DFT results

transition-state theory on optB88-vdW//r2SCAN+rVV10 run on pristine W(110), reaction Mo(NMe2)4 → C8H23MoN4* + H* (by C-H scission; Mo(NMe2)4 = tetrakis(dimethylamido)molybdenum) at a full inhibitor layer of aniline (bound by aniline → C6H6N* + ½ H2; 2.7 per nm²), less one molecule per cell,, 10 Pa gas pressure, 1.48 nm² cell (remark: not checked against measurements; an unconfirmed saddle; with estimated vibrations) finished: log10(k_rev/s⁻¹) at 250 °C = 0.6, log10 of the reactive uptake coefficient at 250 °C = -6.7
transition-state theory on rev-vdW-DF2//r2SCAN+rVV10 run on pristine Ru(10-10), reaction Ru(EtCp)2 → C14H17Ru* + H* (by C-H scission; Ru(EtCp)2 = bis(ethylcyclopentadienyl)ruthenium), 10 Pa gas pressure, 0.92 nm² cell (remark: this method missed its lab check on sticking probabilities; crowded by its periodic images; its electronic state is in doubt; r2SCAN+rVV10's magnetism here may be an artefact) finished: log10(k_rev/s⁻¹) at 250 °C = 6.8, log10 of the reactive uptake coefficient at 250 °C = 0.0
transition-state theory on optB88-vdW//r2SCAN+rVV10 run on TiN(111), with a full layer of O in the places of the next N, and H on one O in three, carrying the product of O-H* + Ru(dmbd)(CO)3 → O-Ru(CO)3(dmbd·H)*, reaction Ru(CO)3(dmbd·H)* + H2 → Ru(CO)2(dmbd·H)(H2)* + CO, 10 Pa gas pressure, 0.93 nm² cell (remark: not checked against measurements; a structure isn't fully relaxed) finished: log10(k_rev/s⁻¹) at 250 °C = 11.3, Ea for desorption of the gaseous product (Arrhenius, 250 °C) = 0.30 eV, log10 k in s⁻¹ for the product desorption step at 250 °C = 11.6
transition-state theory on optB88-vdW//r2SCAN+rVV10 run on clean NiAl(110), reaction [C4H9S]* + Hf(NMe2)4 → NMe2* + [C4H9S]Hf(NMe2)3 (Hf(NMe2)4 = tetrakis(dimethylamido)hafnium) at a full inhibitor layer of butanethiol (bound by BuSH → C4H9S* + ½ H2; 6.5 per nm²), 10 Pa gas pressure, 0.92 nm² cell (remark: not checked against measurements; a higher saddle may lie on the way; a surface atom is drawn up, over an unknown barrier; an inhibitor lifts off the surface, over an unknown barrier; from a constrained structure, not a true saddle; includes a rearrangement of the surface; the products lie above the transition state; the top may be a constrained point on the way into the layer; with estimated vibrations) finished: log10(k_rev/s⁻¹) at 250 °C = 11.2, log10 of the reactive uptake coefficient at 250 °C = -22.5
transition-state theory on r2SCAN+rVV10 run on Si(110), with one H on each top Si atom, reaction Si-H* + MoOCl4 → Si-MoOCl3* + HCl, 1.25 nm² cell, gas at 10 Pa (remark: this method missed its lab check on sticking probabilities; a lower path may exist; a spin crossing wasn't calculated; its electronic state is in doubt) finished: log10(k_rev/s⁻¹) at 250 °C = 11.1, log10 of the reactive uptake coefficient at 250 °C = -9.6
transition-state theory on optB88-vdW//r2SCAN+rVV10 run on AlN(0001), with NH2 on three in four of the top Al atoms and NH3 on the rest, carrying the product of N-H* + MoO2(acac)2 → N-MoO(OH)(acac)2*, reaction MoO(OH)(acac)2* + H2 → MoHO(OH)(acac)* + Hacac, 10 Pa gas pressure, 1.00 nm² cell (remark: not checked against measurements; an unconfirmed saddle; the polar slab has an unscreened field; the precursor's own reaction is doubtful; the saddle covers only part of the step; with estimated vibrations) finished: log10(k_rev/s⁻¹) at 250 °C = 5.9, log10 of the reactive uptake coefficient at 250 °C = -10.4
transition-state theory on optB88-vdW//r2SCAN+rVV10 run on pristine Mo(110), reaction Mo(CO)6 → Mo(CO)5* + CO* at a full inhibitor layer of iodoethane (bound by EtI → C2H5* + I*; 2.6 per nm²), less one molecule per cell,, 10 Pa gas pressure, 1.54 nm² cell (remark: not checked against measurements; from a constrained structure, not a true saddle; other bonds change too; the inhibitors move aside, over an unknown barrier; the rate leaves out the wait in a deeper state, so may be far too fast; the top is only an upper limit; the top may be a constrained point on the way into the layer; with estimated vibrations) finished: log10(k_rev/s⁻¹) at 250 °C = -8.1, log10 of the reactive uptake coefficient at 250 °C = 0.0
transition-state theory on rev-vdW-DF2//r2SCAN+rVV10 run on pristine Cu(111), reaction CH3O3S* → CH3O2S* + O* at a full inhibitor layer of methanesulfonic acid (bound by MeSO3H → CH3SO3* + ½ H2; 5.4 per nm²), supercell area of 1.48 nm² (remark: r2SCAN+rVV10 missed its lab check on layers' densities and losses; other bonds change too; the products may lie far above their lowest places; with estimated vibrations) finished: log10(k_rev/s⁻¹) at 250 °C = 5.6
transition-state theory on optB88-vdW//r2SCAN+rVV10 run on fluorine-functionalized amorphous HfO2 at a coverage of 6.7 F/nm², reaction Mo(CO)6 → Mo(CO)5* + CO, 10 Pa gas pressure, 1.19 nm² cell (remark: r2SCAN+rVV10 missed its lab check on sticking probabilities; one patch of a glass that a learned potential made; the slab has a lower form) finished: log10(k_rev/s⁻¹) at 250 °C = 9.2, log10 of the reactive uptake coefficient at 250 °C = -9.5
transition-state theory on optB88-vdW//r2SCAN+rVV10 run on amorphous Al2O3 with 7.2 OH per nm², reaction O-H* + Si3H8 → O-SiH2(SiH3)* + SiH4, 1.11 nm² cell, gas at 10 Pa (remark: r2SCAN+rVV10 missed its lab check on sticking probabilities; one patch of a glass that a learned potential made; other bonds change too; the slab has a lower form; with estimated vibrations) finished: log10(k_rev/s⁻¹) at 250 °C = -6.8, log10 of the reactive uptake coefficient at 250 °C = -8.2
transition-state theory on optB88-vdW//r2SCAN+rVV10 run on pristine Pt(111), reaction [C4H9O3P]H* + MoO2Cl2 → [C4H9O3P]MoO2Cl* + HCl at a full inhibitor layer of butylphosphonic acid (bound by BuPO3H2 → PC4H10O3* + ½ H2; 4.8 per nm²), 10 Pa gas pressure, 1.67 nm² cell (remark: not checked against measurements; a chelated product may be lower; with estimated vibrations) finished: log10(k_rev/s⁻¹) at 400 °C = 12.4
transition-state theory on ωB97M-V//r2SCAN+rVV10 run on hydroxylated hexagonal La2O3(0001), with 10.0 OH per nm², reaction O-H* + HfCl4 → O-HfCl3* + HCl, 1.20 nm² cell, gas at 10 Pa (remark: r2SCAN+rVV10 missed its lab check on sticking probabilities; a higher saddle may lie on the way; other bonds change too; the saddle may be that of another motion; the slab has a lower form; the surface has many forms, and lower ones may exist) finished: log10(k_rev/s⁻¹) at 250 °C = 12.2
transition-state theory on ωB97M-V//r2SCAN+rVV10 run on amorphous SiO2 with 4.1 OH per nm², reaction O-[C10H23Si]* + HfCp(NMe2)3 → O-Hf(C5H5)(NMe2)2* + [C10H23Si]NMe2 (HfCp(NMe2)3 = (cyclopentadienyl)tris(dimethylamido)hafnium) at a full inhibitor layer of (dimethylamino)dimethyl(octyl)silane (bound by SiMe2(nOct)(NMe2) + H* → SiC10H23* + C2H7N; 2.8 per nm²), 1.45 nm² cell, gas at 10 Pa (remark: not checked against measurements; a higher saddle may lie on the way; a spectator ligand has slipped on or left its metal; an unconfirmed saddle; one patch of a glass that a learned potential made; the slab has a lower form; with estimated vibrations) finished: log10(k_rev/s⁻¹) at 250 °C = 10.4
transition-state theory on optB88-vdW//r2SCAN+rVV10 run on a-Si2N2O surface with 1.7 NH2 nm⁻², 3.4 OH nm⁻² and 3.4 NH nm⁻², reaction O-H* + MoCl5 → O-MoCl4* + HCl, 10 Pa gas pressure, 1.18 nm² cell (remark: r2SCAN+rVV10 missed its lab check on sticking probabilities; its edge-sharing tetrahedra may be unusually reactive; one patch of a glass that a learned potential made; the products lie above the transition state; the saddle may be that of another motion; the slab has a lower form) finished: log10(k_rev/s⁻¹) at 250 °C = 10.6, log10 of the reactive uptake coefficient at 250 °C = 0.0
transition-state theory on optB88-vdW//r2SCAN+rVV10 run on pristine Co(0001), reaction MoCl5 → MoCl4* + Cl* at a full inhibitor layer of butanal (bound by butanal → C4H7O* + ½ H2; 6.1 per nm²), 10 Pa gas pressure, 1.47 nm² cell (remark: not checked against measurements; a product has no bond to the surface, and might desorb; an unconfirmed saddle; the inhibitors move aside, over an unknown barrier; with estimated vibrations) finished: log10(k_rev/s⁻¹) at 400 °C = -3.2
transition-state theory on HSE06-D3(BJ)//r2SCAN+rVV10 run on a-Si3N4 with 4.3 NH2/nm² and 4.3 NH/nm², reaction N-H* + MoCl5 → N-MoCl4* + HCl at a full inhibitor layer of phenol (bound by phenol → C6H5O* + H*; 1.7 per nm²), less one molecule per cell,, 10 Pa gas pressure, 1.16 nm² cell (remark: not checked against measurements; its edge-sharing tetrahedra may be unusually reactive; one patch of a glass that a learned potential made; the slab has a lower form; with estimated vibrations) finished: log10(k_rev/s⁻¹) at 400 °C = 8.7, log10 of the reactive uptake coefficient at 400 °C = 0.0
transition-state theory on optB88-vdW//r2SCAN+rVV10 run on a-Ta2O5 (4.7 OH/nm²), reaction O-H* + Ru(cymene)(chd) → O-Ru(cymene)(chd·H)* (Ru(cymene)(chd) = (1,3-cyclohexadiene)(p-cymene)ruthenium), 10 Pa gas pressure, 1.27 nm² cell (remark: r2SCAN+rVV10 missed its lab check on sticking probabilities; a lower path may exist; one patch of a glass that a learned potential made; other bonds change too; the slab has a lower form) finished: log10(k_rev/s⁻¹) at 250 °C = 8.5
transition-state theory on optB88-vdW//r2SCAN+rVV10 run on disordered RuO2 adlayer on Ru(0001) with surface OH coverage of 3.8 per nm² (model of native RuOx on Ru), reaction C3H9OSi* + H2 → C3H10OSi + H* at a full inhibitor layer of (dimethylamino)trimethylsilane (bound by SiMe3(NMe2) + H* → SiC3H9* + C2H7N; 2.5 per nm²), 10 Pa gas pressure, 1.57 nm² cell (remark: r2SCAN+rVV10 missed its lab check on layers' densities and losses; an unconfirmed saddle; its electronic state is in doubt; one patch of a glass that a learned potential made; the saddle covers only part of the step; the top comes before the co-reactant splits; with estimated vibrations) finished: log10(k_rev/s⁻¹) at 250 °C = 6.2, log10 of the reactive uptake coefficient at 250 °C = -6.2
transition-state theory on HSE06-D3(BJ)//r2SCAN+rVV10 run on H-passivated Ge(100)-2×1 with each dimer atom bonded to one H, reaction Ge-H* + MoF6 → Ge-F* + MoHF5, 10 Pa gas pressure, 1.28 nm² cell (remark: r2SCAN+rVV10 missed its lab check on sticking probabilities; a higher saddle may lie on the way; the path was followed in a higher electronic state) finished: log10(k_rev/s⁻¹) at 250 °C = 9.4, log10 of the reactive uptake coefficient at 250 °C = -7.7
transition-state theory on r2SCAN+rVV10 run on GaN(0001), with OH on three in four of the top Ga atoms and H2O on the rest, reaction O-H* + HfCl4 → O-HfCl3* + HCl, 1.05 nm² cell, gas at 10 Pa (remark: this method missed its lab check on sticking probabilities; a lower path may exist; other bonds change too; the polar slab has an unscreened field; the slab has a lower form) finished: log10(k_rev/s⁻¹) at 250 °C = 7.7, log10 of the reactive uptake coefficient at 250 °C = 0.0
transition-state theory on r2SCAN+rVV10 run on hydroxylated monoclinic ZrO2(-111), with 4.5 bridging OH per nm², reaction Mo(cht)(CO)3 → Mo(cht)(CO)2* + CO (Mo(cht)(CO)3 = tricarbonyl(cycloheptatriene)molybdenum), 1.33 nm² cell, gas at 10 Pa (remark: this method missed its lab check on sticking probabilities; a lower, reacted state exists; the saddle may be that of another motion; with estimated vibrations) finished: log10(k_rev/s⁻¹) at 250 °C = 1.6, log10 of the reactive uptake coefficient at 250 °C = -14.6
transition-state theory on rev-vdW-DF2//r2SCAN+rVV10 run on pristine Ta(110), reaction Ru(EtCp)2 → Ru(EtCp)* + EtCp* (Ru(EtCp)2 = bis(ethylcyclopentadienyl)ruthenium), 10 Pa gas pressure, 1.23 nm² cell (remark: this method missed its lab check on sticking probabilities; a higher saddle may lie on the way) finished: log10(k_rev/s⁻¹) at 250 °C = -1.0, log10 of the reactive uptake coefficient at 250 °C = 0.0
transition-state theory on r2SCAN+rVV10 run on wurtzite CoO(0001) with 5.7 bridging OH per nm² (a model of native cobalt oxide), reaction C4H9O3P* + H* → C4H10 + O3P* at a full inhibitor layer of butylphosphonic acid (bound by BuPO3H2 → PC4H10O3* + H*; 2.8 per nm²), supercell area of 1.40 nm² (remark: this method missed its lab check on layers' densities and losses; a product that is written as adsorbed lies loose; other bonds change too) finished: log10(k_rev/s⁻¹) at 250 °C = 3.6, Ea for desorption of the gaseous product (Arrhenius, 250 °C) = 0.36 eV, log10(A_des / s⁻¹) for the gaseous product at 250 °C = 16.1, log10 k in s⁻¹ for the product desorption step at 250 °C = 12.6
transition-state theory on HSE06-D3(BJ)//r2SCAN+rVV10 run on wurtzite ZnO(0001) surface hydroxylated with 5.6 OH/nm² at bridging sites, reaction Hf(NMe2)4 → Hf(NMe2)3* + NMe2* (Hf(NMe2)4 = tetrakis(dimethylamido)hafnium) at a full inhibitor layer of (dimethylamino)trimethylsilane (bound by SiMe3(NMe2) + H* → SiC3H9* + C2H7N; 2.8 per nm²), 10 Pa gas pressure, 1.44 nm² cell (remark: not checked against measurements; an unconfirmed saddle; in the adsorbed product the ligand only bridges to the surface; the polar slab has an unscreened field; with estimated vibrations) finished: log10(k_rev/s⁻¹) at 250 °C = 2.5
transition-state theory on HSE06-D3(BJ)//r2SCAN+rVV10 run on a-InGaZnO4 (6.9 OH/nm²), reaction MoOCl4 → MoOCl3* + Cl*, 10 Pa gas pressure, 1.16 nm² cell (remark: r2SCAN+rVV10 missed its lab check on sticking probabilities; a higher saddle may lie on the way; one patch of a glass that a learned potential made; other bonds change too; the slab has a lower form) finished: log10(k_rev/s⁻¹) at 250 °C = 10.4
transition-state theory on r2SCAN+rVV10 run on OH/H-terminated Si0.5Ge0.5(100) (Si-OH and Ge-H on every dimer, alternating from side to side along the row), reaction MoF6 → MoF6* (in which the surface's Si-Ge bond parts), 10 Pa gas pressure, 1.22 nm² cell (remark: this method missed its lab check on sticking probabilities; a spin crossing wasn't calculated; its electronic state is in doubt; one random arrangement of the alloy; other bonds change too; the path was followed in a higher electronic state; with estimated vibrations) finished: log10(k_rev/s⁻¹) at 250 °C = -4.6
transition-state theory on rev-vdW-DF2//r2SCAN+rVV10 run on clean TiSi2(001) with the C54 structure, reaction C4H9S* → C4H9* + S* at a full inhibitor layer of butanethiol (bound by BuSH → C4H9S* + H*; 5.1 per nm²), supercell area of 1.57 nm² (remark: r2SCAN+rVV10 missed its lab check on layers' densities and losses; the products may lie far above their lowest places; the slab has a lower form; with estimated vibrations) finished: log10(k_rev/s⁻¹) at 250 °C = 8.7